DFT results

Si(100)-(2×1) with 0.5 ML NH2 and 0.5 ML H (one of each on every dimer, NH2 all on one side of the row), gain peak (mostly the symmetric C-H stretch of CH3 bonded to C) in the infrared difference spectrum (after less before, reacting groups only, field normal to the surface, 20 cm-1 line width) of the step N-H* + Hf(NEtMe)4 → N-Hf(NEtMe)3* + HNEtMe, in-plane cell area of 1.2 nm² by r2SCAN+rVV10 (remark: not checked against measurements; the product may have lower forms) -> IR intensity gain per cell, expressed as a single line of equal peak height 27 km/mol